## La on Hf's site in a stack of monoclinic HfO₂(010) between TiN(001) electrodes with 3.7 more O per nm², 7-fold O-coordinated site in m-HfO₂, 10.8 Å from the electrode's outermost plane at interface 2, 9.4×10¹³ cm⁻²
DFT-r2SCAN results
remark: one site in one model; not checked against measurements
formation energy E_form at the metal electrode's Fermi level (chemical potentials from dhcp La and hcp Hf): 1.72 eV